{"formula": "Ga4AlPSb4", "sg": "Cm", "xc": "PBEsol", "volume per atom [Å^3/atom]": 27.0}